Simulation summary

| Formula | Case | Method | Remark | Average Zn–host bond length in the topmost atomic layer [angstrom] | d_mean of the Zn–host bonds, Zn in the 3rd atomic layer [angstrom] | Mean Zn-host bond length, fifth atomic layer [angstrom] |
|---|---|---|---|---|---|---|
| clean InP(111)A-2×2 | neutral Zn atom on In's site, 1.80 nm² cell | r2SCAN+rVV10 | a carrier lies partly on the slab's underside | 2.33 | 2.40 | 2.39 |